Q: What does r2SCAN meta-GGA give for Ba₃IrO₇ (P4/mbm)?
A: The resistivity–mean free path product along the worst axis is 87.5 ×10⁻¹⁶ Ω m² and the degree of transport spin polarisation is 100 %.

Q: What does r2SCAN meta-GGA give for Pt₂Cu₃ (C2/m)?
A: The density of states at the Fermi level with spin-orbit coupling is 0.52 per eV per atom and the spin-orbit-corrected cohesive energy E_coh is 4.52 eV/atom.

Task: estimate the r2SCAN meta-GGA result for Ca₂AuAl₇ (P4mm).
Answer: density of states at the Fermi level with spin-orbit coupling 0.24 per eV per atom

Task: estimate the r2SCAN meta-GGA result for CrMn₆B₂ (Immm).
Answer: atomic volume 11.5 Å³ per atom

Task: estimate the r2SCAN meta-GGA result for LaNiZn (P6̄2m).
Answer: width of the energy range where the principal components of Re ε differ in sign 0.00 eV and interband ε2 averaged over 800–2500 nm 45

Task: estimate the r2SCAN meta-GGA result for SrYSe₂F (P4/nmm).
Answer: NN Sr–F separation 2.49 angstrom and NN Y–Se separation 2.60 angstrom

Task: estimate the r2SCAN+U+rVV10 result for AgFeBr₄ (P4̄2c).
Answer: EFG tensor eigenvalue Vzz for Ag -0.72 ×10²¹ V/m², asymmetry parameter of the electric field gradient at Ag 0.00, EFG tensor eigenvalue Vzz for Fe -2.42 ×10²¹ V/m², asymmetry parameter of the electric field gradient at Fe 0.06, EFG tensor eigenvalue Vzz for Br 18.9 ×10²¹ V/m² and asymmetry parameter of the electric field gradient at Br 0.94

Q: What does r2SCAN meta-GGA give for Pt₅Ga₂Al (Pbam)?
A: The DOS(EF) is 0.27 per eV per atom.